Calculated properties

Task: estimate the a collision-limit estimate on r2SCAN-D4//PBE0-D3(BJ) result for the gas-phase reaction Zn(iPr)Cl → ZnCl + iPr (remark: not checked against measurements).
Answer: upper limit of log10 k∞ (k∞ in s⁻¹) at 200 °C -8.2, upper limit of log10 k∞ (k∞ in s⁻¹) at 300 °C -3.5 and upper limit of log10 k∞ (k∞ in s⁻¹) at 400 °C -0.2

Q: What does a collision-limit estimate on ωB97M(2)//PBE0-D3(BJ) give for the gas-phase reaction AlHI2 → AlHI + I (remark: not checked against measurements)?
A: The upper limit of log10 k∞ (k∞ in s⁻¹) at 200 °C is -20.9, the upper limit of log10 k∞ (k∞ in s⁻¹) at 300 °C is -14.3 and the upper limit of log10 k∞ (k∞ in s⁻¹) at 400 °C is -9.7.

Task: estimate the a collision-limit estimate on CCSD(T)//PBE0-D3(BJ) result for the gas-phase reaction SbI2 → SbI + I (remark: not checked against measurements).
Answer: upper limit of log10 k∞ (k∞ in s⁻¹) at 200 °C -6.0, upper limit of log10 k∞ (k∞ in s⁻¹) at 300 °C -2.3 and upper limit of log10 k∞ (k∞ in s⁻¹) at 400 °C 0.3

Q: What does a collision-limit estimate on ωB97M-V//PBE0-D3(BJ) give for the gas-phase reaction Sc(EtCp)3 → Sc(EtCp)2 + EtCp (remark: not checked against measurements)?
A: The upper limit of log10 k∞ (k∞ in s⁻¹) at 200 °C is -11.5, the upper limit of log10 k∞ (k∞ in s⁻¹) at 300 °C is -5.8 and the upper limit of log10 k∞ (k∞ in s⁻¹) at 400 °C is -1.8.

Task: estimate the a collision-limit estimate on PBE0-D3(BJ) result for the gas-phase reaction TaI → Ta + I (remark: not checked against measurements; spin-orbit coupling is treated only roughly; a ground state's spin is unsure).
Answer: upper limit of log10 k∞ (k∞ in s⁻¹) at 200 °C -14.8, upper limit of log10 k∞ (k∞ in s⁻¹) at 300 °C -9.7 and upper limit of log10 k∞ (k∞ in s⁻¹) at 400 °C -6.2

Q: What does a collision-limit estimate on r2SCAN-D4//PBE0-D3(BJ) give for the gas-phase reaction Si(nPr)(NMe2)3 → Si(NMe2)3 + nPr (remark: not checked against measurements)?
A: The upper limit of log10 k∞ (k∞ in s⁻¹) at 200 °C is -15.5, the upper limit of log10 k∞ (k∞ in s⁻¹) at 300 °C is -9.1 and the upper limit of log10 k∞ (k∞ in s⁻¹) at 400 °C is -4.6.

Q: What does a collision-limit estimate on ωB97M-V//PBE0-D3(BJ) give for the gas-phase reaction Si(NMe2)2(OiPr)2 → Si(NMe2)2(OiPr) + OiPr (remark: not checked against measurements)?
A: The upper limit of log10 k∞ (k∞ in s⁻¹) at 200 °C is -37.3, the upper limit of log10 k∞ (k∞ in s⁻¹) at 300 °C is -27.1 and the upper limit of log10 k∞ (k∞ in s⁻¹) at 400 °C is -19.9.

Q: What does a collision-limit estimate on r2SCAN-D4//PBE0-D3(BJ) give for the gas-phase reaction [Y(OH)3]2 → 2 Y(OH)3 (remark: not checked against measurements)?
A: The upper limit of log10 k∞ (k∞ in s⁻¹) at 200 °C is -10.8, the upper limit of log10 k∞ (k∞ in s⁻¹) at 300 °C is -5.7 and the upper limit of log10 k∞ (k∞ in s⁻¹) at 400 °C is -2.2.

Task: estimate the a collision-limit estimate on CCSD(T)//PBE0-D3(BJ) result for the gas-phase reaction Ti(NHtBu)(OMe)3 → Ti(OMe)3 + NHtBu (remark: not checked against measurements).
Answer: upper limit of log10 k∞ (k∞ in s⁻¹) at 200 °C -14.8, upper limit of log10 k∞ (k∞ in s⁻¹) at 300 °C -8.4 and upper limit of log10 k∞ (k∞ in s⁻¹) at 400 °C -3.9

Q: What does a collision-limit estimate on PBE0-D3(BJ) give for the gas-phase reaction Cu(acac)(CO) → Cu(acac) + CO (acac: acetylacetonato) (remark: not checked against measurements)?
A: The upper limit of log10 k∞ (k∞ in s⁻¹) at 200 °C is 0.0, the upper limit of log10 k∞ (k∞ in s⁻¹) at 300 °C is 3.1 and the upper limit of log10 k∞ (k∞ in s⁻¹) at 400 °C is 5.2.

Q: What does a collision-limit estimate on ωB97M-V//PBE0-D3(BJ) give for the gas-phase reaction RhCp(CO)(py) → RhCp(py) + CO (py: pyridine) (remark: not checked against measurements)?
A: The upper limit of log10 k∞ (k∞ in s⁻¹) at 200 °C is 3.9, the upper limit of log10 k∞ (k∞ in s⁻¹) at 300 °C is 6.3 and the upper limit of log10 k∞ (k∞ in s⁻¹) at 400 °C is 7.9.

Task: estimate the a collision-limit estimate on PBE0-D3(BJ) result for the gas-phase reaction Ni(dmae)2 → Ni(dmae) + dmae (dmae: 2-dimethylaminoethoxo) (remark: not checked against measurements; a ground state's spin is unsure).
Answer: upper limit of log10 k∞ (k∞ in s⁻¹) at 200 °C -22.5, upper limit of log10 k∞ (k∞ in s⁻¹) at 300 °C -14.6 and upper limit of log10 k∞ (k∞ in s⁻¹) at 400 °C -9.1

Task: estimate the a collision-limit estimate on ωB97M-V//PBE0-D3(BJ) result for the gas-phase reaction YCp2(tBu) → YCp2 + tBu (remark: not checked against measurements).
Answer: upper limit of log10 k∞ (k∞ in s⁻¹) at 200 °C -6.8, upper limit of log10 k∞ (k∞ in s⁻¹) at 300 °C -2.0 and upper limit of log10 k∞ (k∞ in s⁻¹) at 400 °C 1.3

Q: What does a collision-limit estimate on PBE0-D3(BJ) give for the gas-phase reaction MoCl2 → MoCl + Cl (remark: not checked against measurements)?
A: The upper limit of log10 k∞ (k∞ in s⁻¹) at 200 °C is -26.3, the upper limit of log10 k∞ (k∞ in s⁻¹) at 300 °C is -19.0 and the upper limit of log10 k∞ (k∞ in s⁻¹) at 400 °C is -13.8.

Q: What does a collision-limit estimate on PBE0-D3(BJ) give for the gas-phase reaction CuCp(C2Me2) → CuCp + butyne (C2Me2: 2-butyne, butyne: 2-butyne) (remark: not checked against measurements)?
A: The upper limit of log10 k∞ (k∞ in s⁻¹) at 200 °C is -1.9, the upper limit of log10 k∞ (k∞ in s⁻¹) at 300 °C is 1.4 and the upper limit of log10 k∞ (k∞ in s⁻¹) at 400 °C is 3.7.

Q: What does a collision-limit estimate on ωB97M(2)//PBE0-D3(BJ) give for the gas-phase reaction [ZnH(OEt)]2 → 2 ZnH(OEt) (remark: not checked against measurements)?
A: The upper limit of log10 k∞ (k∞ in s⁻¹) at 200 °C is 0.4, the upper limit of log10 k∞ (k∞ in s⁻¹) at 300 °C is 3.7 and the upper limit of log10 k∞ (k∞ in s⁻¹) at 400 °C is 5.9.

Task: estimate the a collision-limit estimate on ωB97M(2)//PBE0-D3(BJ) result for the gas-phase reaction TeH → Te + H (remark: not checked against measurements; spin-orbit coupling is treated only roughly).
Answer: upper limit of log10 k∞ (k∞ in s⁻¹) at 200 °C -15.2, upper limit of log10 k∞ (k∞ in s⁻¹) at 300 °C -9.9 and upper limit of log10 k∞ (k∞ in s⁻¹) at 400 °C -6.2

Q: What does a collision-limit estimate on ωB97M-V//PBE0-D3(BJ) give for the gas-phase reaction HfCp2(NEt2)2 → HfCp2(NEt2) + NEt2 (remark: not checked against measurements)?
A: The upper limit of log10 k∞ (k∞ in s⁻¹) at 200 °C is -12.5, the upper limit of log10 k∞ (k∞ in s⁻¹) at 300 °C is -6.7 and the upper limit of log10 k∞ (k∞ in s⁻¹) at 400 °C is -2.6.

Task: estimate the a collision-limit estimate on CCSD(T)//PBE0-D3(BJ) result for the gas-phase reaction ZnPh2 → ZnPh + Ph (remark: not checked against measurements).
Answer: upper limit of log10 k∞ (k∞ in s⁻¹) at 200 °C -20.5, upper limit of log10 k∞ (k∞ in s⁻¹) at 300 °C -13.5 and upper limit of log10 k∞ (k∞ in s⁻¹) at 400 °C -8.5

Q: What does a collision-limit estimate on CCSD(T)//PBE0-D3(BJ) give for the gas-phase reaction MnCp(CO)2(SMe2) → MnCp(CO)2 + Me2S (remark: not checked against measurements; a ground state's spin is unsure)?
A: The upper limit of log10 k∞ (k∞ in s⁻¹) at 200 °C is 1.9, the upper limit of log10 k∞ (k∞ in s⁻¹) at 300 °C is 5.1 and the upper limit of log10 k∞ (k∞ in s⁻¹) at 400 °C is 7.3.

Task: estimate the a collision-limit estimate on CCSD(T)//PBE0-D3(BJ) result for the gas-phase reaction Ga(NH2)2(NMe2) → Ga(NH2)2 + NMe2 (remark: not checked against measurements).
Answer: upper limit of log10 k∞ (k∞ in s⁻¹) at 200 °C -16.8, upper limit of log10 k∞ (k∞ in s⁻¹) at 300 °C -10.5 and upper limit of log10 k∞ (k∞ in s⁻¹) at 400 °C -6.1

Q: What does a collision-limit estimate on PBE0-D3(BJ) give for the gas-phase reaction InCl2(NEtMe) → InCl(NEtMe) + Cl (remark: not checked against measurements)?
A: The upper limit of log10 k∞ (k∞ in s⁻¹) at 200 °C is -21.3, the upper limit of log10 k∞ (k∞ in s⁻¹) at 300 °C is -14.4 and the upper limit of log10 k∞ (k∞ in s⁻¹) at 400 °C is -9.6.

Task: estimate the a collision-limit estimate on PBE0-D3(BJ) result for the gas-phase reaction Fe(thd)2 → Fe(thd) + thd (thd: 2,2,6,6-tetramethyl-3,5-heptanedionato) (remark: not checked against measurements; a ground state's spin is unsure).
Answer: upper limit of log10 k∞ (k∞ in s⁻¹) at 200 °C -30.5, upper limit of log10 k∞ (k∞ in s⁻¹) at 300 °C -21.3 and upper limit of log10 k∞ (k∞ in s⁻¹) at 400 °C -14.8

Q: What does a collision-limit estimate on ωB97M(2)//PBE0-D3(BJ) give for the gas-phase reaction SnMe4 → SnMe3 + Me (remark: not checked against measurements)?
A: The upper limit of log10 k∞ (k∞ in s⁻¹) at 200 °C is -14.2, the upper limit of log10 k∞ (k∞ in s⁻¹) at 300 °C is -8.4 and the upper limit of log10 k∞ (k∞ in s⁻¹) at 400 °C is -4.4.

Q: What does a collision-limit estimate on CCSD(T)//PBE0-D3(BJ) give for the gas-phase reaction GaCl(NH2)2 → Ga(NH2)2 + Cl (remark: not checked against measurements)?
A: The upper limit of log10 k∞ (k∞ in s⁻¹) at 200 °C is -32.3, the upper limit of log10 k∞ (k∞ in s⁻¹) at 300 °C is -23.8 and the upper limit of log10 k∞ (k∞ in s⁻¹) at 400 °C is -17.8.

Q: What does a collision-limit estimate on r2SCAN-D4//PBE0-D3(BJ) give for the gas-phase reaction GeH3Br → GeH3 + Br (remark: not checked against measurements)?
A: The upper limit of log10 k∞ (k∞ in s⁻¹) at 200 °C is -20.7, the upper limit of log10 k∞ (k∞ in s⁻¹) at 300 °C is -14.2 and the upper limit of log10 k∞ (k∞ in s⁻¹) at 400 °C is -9.7.

Task: estimate the a collision-limit estimate on ωB97M-V//PBE0-D3(BJ) result for the gas-phase reaction Al(iPrCp)3 → Al(iPrCp)2 + iPrCp (remark: not checked against measurements).
Answer: upper limit of log10 k∞ (k∞ in s⁻¹) at 200 °C -8.8, upper limit of log10 k∞ (k∞ in s⁻¹) at 300 °C -3.5 and upper limit of log10 k∞ (k∞ in s⁻¹) at 400 °C 0.3

Task: estimate the a collision-limit estimate on ωB97M-V//PBE0-D3(BJ) result for the gas-phase reaction ReCp(vtms)(CO)2 → ReCp(vtms)(CO) + CO (vtms: vinyltrimethylsilane) (remark: not checked against measurements).
Answer: upper limit of log10 k∞ (k∞ in s⁻¹) at 200 °C -5.2, upper limit of log10 k∞ (k∞ in s⁻¹) at 300 °C -1.3 and upper limit of log10 k∞ (k∞ in s⁻¹) at 400 °C 1.5

Q: What does a collision-limit estimate on ωB97M-V//PBE0-D3(BJ) give for the gas-phase reaction GeF2 → GeF + F (remark: not checked against measurements)?
A: The upper limit of log10 k∞ (k∞ in s⁻¹) at 200 °C is -44.1, the upper limit of log10 k∞ (k∞ in s⁻¹) at 300 °C is -33.6 and the upper limit of log10 k∞ (k∞ in s⁻¹) at 400 °C is -26.2.

Q: What does a collision-limit estimate on ωB97M-V//PBE0-D3(BJ) give for the gas-phase reaction SnF4(thf) → SnF4 + THF (thf: tetrahydrofuran) (remark: not checked against measurements)?
A: The upper limit of log10 k∞ (k∞ in s⁻¹) at 200 °C is 6.7, the upper limit of log10 k∞ (k∞ in s⁻¹) at 300 °C is 8.6 and the upper limit of log10 k∞ (k∞ in s⁻¹) at 400 °C is 10.0.

Q: What does a collision-limit estimate on ωB97M(2)//PBE0-D3(BJ) give for the gas-phase reaction BH3(OMe2) → BH3 + Me2O (remark: not checked against measurements)?
A: The upper limit of log10 k∞ (k∞ in s⁻¹) at 200 °C is 8.4, the upper limit of log10 k∞ (k∞ in s⁻¹) at 300 °C is 9.9 and the upper limit of log10 k∞ (k∞ in s⁻¹) at 400 °C is 11.0.

Task: estimate the a collision-limit estimate on ωB97M-V//PBE0-D3(BJ) result for the gas-phase reaction GaCl2(O2CH) → GaCl2 + O2CH (remark: not checked against measurements).
Answer: upper limit of log10 k∞ (k∞ in s⁻¹) at 200 °C -29.2, upper limit of log10 k∞ (k∞ in s⁻¹) at 300 °C -20.7 and upper limit of log10 k∞ (k∞ in s⁻¹) at 400 °C -14.7